Computed values

triclinic NaNbSi2O7·3H2O (P1) was studied in DFT (r2SCAN), where its heat of formation equals -2.03 eV per atom.